First-principles data

HSE06 ΔSCF on r2SCAN+rVV10 geometries predicts that a surface Si atom (bonded to H and 3 Si; 0.2 Å below the adsorbate-free surface's top heavy atom) beside reacted HBr (split into Br (on Si) and H (on Si)) on clean (100) surface of silicon with p(2×2) ordering of buckled dimers (areal coverage of 0.85 per square nanometer) (remark: its lab check passed, but had no case like this; other products may be lower) has a core-level Si 2p3/2 binding energy (from the vacuum level of the adsorbate-free surface, calibrated to one measured line) of 104.65 eV and a core-level Si 2p3/2 binding-energy shift (relative to the substrate's own line) of 0.36 eV.
HSE06 ΔSCF on r2SCAN+rVV10 geometries gives a surface Si atom (bonded to O and 2 C, and to O of the adsorbate; 1.2 Å below the adsorbate-free surface's top heavy atom) beside reacted butanal (turned into C5H11O (with CH3 from the slab, on Si)) on silylated SiO$_{2}$ (α-cristobalite, (101) face) with 2.4 –OSi(CH₃)₃ and 2.4 residual OH per nm² (areal coverage of 0.61 per square nanometer) (remark: its lab check passed, but had no case like this; one of several forms of this termination; other products may be lower) a core-level Si 2p3/2 binding energy (from the vacuum level of the adsorbate-free surface, calibrated to one measured line) of 106.27 eV and a core-level Si 2p3/2 binding-energy shift (relative to the substrate's own line) of -1.60 eV.